First-principles data

Q: What does PBEsol+D3 give for a free-standing 2D crystal of monoclinic AlInCl6 (C2, #5) (3 ML)?
A: The conduction band minimum below the vacuum level is 3.9 eV.